With PBEsol, we obtain for tetragonal strontium nickel aluminum germanide SrNiAlGe2 (space group I4mm, tetragonal) an incompressibility of 80 GPa. With HISS, we obtain for monoclinic Mo-W-Ru-Ni compound Mo2WRu3Ni6 (space group C2/m, monoclinic) an average DOS within approximately ±0.4 eV of the Fermi level of 0.492 states/eV per atom.